Computed values

At the HSE06 level, an iron-for-copper substitution (FeCu) in stannite-type Cu$_{2}$CdSnTe$_{4}$ (1 in 8) shows a calculated energy separation between the highest filled and lowest empty states of 0.501 eV, a net spin magnetic moment per cell of 3 μ_B and a maximum local spin moment of 3.011 μ_B.
At the HSE06 level, CdHgSTe (R3m) shows a calculated energy separation between the highest filled and lowest empty states of 0.000 eV.
At the LDA level, the neutral arsenic vacancy (VAs) (site 1 of 2) in Ga$_{3}$NPAs (P3m1) (36-atom cell) shows a calculated energy separation between the highest filled and lowest empty states of 0.000 eV.
According to HSE06, an antimony-for-lead substitution (SbPb) in lead diselenide (I4/mcm) (1 in 8) has a calculated energy separation between the highest filled and lowest empty states of 0.000 eV.